Calculations on HfCp2Me2 adsorbed on amorphous Al2O3 with 7.2 OH per nm² (associative (non-dissociative) adsorption at 0.90 nm⁻²) with ωB97M-V//r2SCAN+rVV10 (remark: not checked against measurements; one small patch, and a learned potential made the glass; the surface is metastable, as it has a lower form) yield an adsorption energy, defined as E(adsorbate/surface) − E(surface) − E(free adsorbate) of -1.12 eV.